crystal, symmetry, functional, remark, excess enthalpy over a mechanical mixture of I-4 Ag2AlBS4 and I-4 Na2AlBS4 [meV atom⁻¹]
AlAgNaBS4, C2, r2SCAN, doubtful: the cell and its end members may not have kept one structure, 29.13